Computed values

With r²SCAN+rVV10, we obtain for a surface Ru atom (bonded to H and 9 Ru; level with the adsorbate-free surface's top heavy atom; one of 4 alike) beside reacted SiH2I2 (split into Si (on Ru), 2 × H (on Ru) and 2 × I (on Ru)) on bare Ru(0001) surface (at a coverage of 0.99/nm²) (remark: other products may be lower) a bond length Ru-H of 1.90 Å, a shortest bond length Ru-Ru of 2.55 Å and a longest bond length Ru-Ru of 2.73 Å.